DFT results

According to r2SCAN meta-GGA, Bi2ZnRhO6 (R3) has a magnetisation of 0.092 T and a spin polarisation at Fermi level of -67 %.
At the r2SCAN meta-GGA level, Ni2RhSn4 (R-3m) shows a field gradient Vzz (Ni) of -2.57 ×10²¹ V/m², a field gradient's asymmetry (Ni) of 0.00, a quadrupole coupling size (Ni) of 10.1 MHz, a highest NQR line (Ni) of 5.03 MHz, a field gradient Vzz (Rh) of -9.30 ×10²¹ V/m² and a field gradient's asymmetry (Rh) of 0.00.
According to r2SCAN meta-GGA, monoclinic Ir4Sn3Si (Pm, #6) has a plasma frequency of 5.16 eV, a rms Fermi velocity of 7.09 ×10⁵ m/s, a resistivity times mean free path of 13.9 ×10⁻¹⁶ Ω m², a lowest plasma frequency of 3.62 eV, a highest plasma frequency of 6.03 eV and a resistivity times mean free path along best axis of 10.4 ×10⁻¹⁶ Ω m².
According to r²SCAN+rVV10, Na3ReCl7 (Cm) has a mean Bader basin volume (Na) of 9.7 Å³, a mean Bader basin volume (Re) of 13.4 Å³ and a mean Bader basin volume (Cl) of 32.8 Å³.
According to r2SCAN meta-GGA, Pd8SnTe2 (Cm) has an electrons per atom (filled shells, Pd 4d) of 9.4, a band centre from the Fermi level (filled shells, Pd 4d) of -2.89 eV, an electrons per atom (filled shells, Sn 5s) of 1.4, a band centre from the Fermi level (filled shells, Sn 5s) of -8.16 eV, an electrons per atom (filled shells, Sn 5p) of 2.5 and a band centre from the Fermi level (filled shells, Sn 5p) of -3.83 eV.
According to r²SCAN+U, trigonal K3PuNb2O9 (P-3m1, #164) has a volume of 13.6 Å³ per atom.
According to r2SCAN meta-GGA, hexagonal Ti6RhAl2 (P-62m, #189) has a volume of 16.7 Å³ per atom.
According to r2SCAN meta-GGA, Ag2Au3 (C2/m) has a formation energy of -0.06 eV per atom.